Calculated properties

## cubic LiTl2GaF6 (space group Fm-3m, No. 225)
r²SCAN results
remark: without LO-TO splitting
highest-frequency Γ mode without LO–TO splitting: 496 1/cm

## monoclinic SrHgS2 (space group C2/m, No. 12)
HSE06 results
computed band-gap energy: 3.20 eV

## rhombohedral CsMnCrBr6 (space group R3, No. 146)
r2SCAN+U+rVV10 results
heat of formation: -1.20 eV atom⁻¹

## orthorhombic MgRhIr2 (space group Imm2, No. 44)
r²SCAN results
average volume per atom: 14.3 A^3/atom

## rhombohedral P4S3 (space group R3m, No. 160)
HSE06 results
computed band-gap energy: 3.20 eV

## hexagonal CsLaO2 (space group P63/mmc, No. 194)
r²SCAN results
electronic contribution to the dielectric constant: 3.85
frequency of the lowest-lying optical mode: 33 1/cm
maximum phonon frequency ω_max: 449 1/cm

## orthorhombic LiSiON (space group Pca21, No. 29)
HSE06 results
computed Eg (direct): 7.29 eV

## hexagonal YGaO3 (space group P63/mmc, No. 194)
HSE06 results
computed Eg (direct): 4.68 eV